| compound | space group | theory | remark | ΔH_f [eV atom⁻¹] |
|---|---|---|---|---|
| iron silicide Fe₇Si | I4/mmm | DFT-HSE06 | doubtful: it includes the strain energy of another functional's geometry | -0.01 |
| ordered Sn₀.₂₅Ge₀.₁₂₅Si₀.₆₂₅ | Imm2 | DFT-r2SCAN | - | 0.14 |
| ordered Cd₀.₈Hg₀.₂O | I4/m | MS-PBEl | doubtful: it includes the strain energy of another functional's geometry | -0.73 |
| CoPdSi | P4/nmm | MS-PBEl | - | -0.51 |
| ordered AgAlSe₀.₅S₁.₅ | C2/m | PET-OMAD-S (machine-learned potential) | - | -0.59 |
| RbCs₂AsF₆ | Fm-3m | DFT-HSE06 | - | -2.56 |
| Sc-Ti-Pt compound ScTiPt | P-62m | r2SCAN+rVV10 | - | -0.93 |
| lead copper titanium hydride PbCuTiH₆ | F-43m | PET-OMat-S (machine-learned potential) | - | 0.23 |
| calcium selenide CaSe₂ | C2/c | DFT-PBEsol | - | -1.28 |
| TiCo2P2 | I4/mmm | DFT-r2SCAN | - | -0.73 |
| PtGe₂SSe₂ | P3m1 | DFT-r2SCAN | doubtful: it includes the strain energy of another functional's geometry | -0.08 |
| Ta-Au compound Ta₂Au | C2/m | DFT-HSE06 | - | -0.04 |
| scandium iron chromium oxide ScFeCr₂O₆ | R3 | MS-PBEl | not the ground state; doubtful: it includes the strain energy of another functional's geometry | -2.22 |
| BiNiAuSrSb | P4/nmm | PET-OMat-S (machine-learned potential) | - | -0.47 |
| niobium arsenide | Cmcm | DFT-r2SCAN | - | -0.71 |
| ordered TiFeIrAl₀.₅Ga₀.₅ | P-4m2 | DFT-PBEsol | - | -0.76 |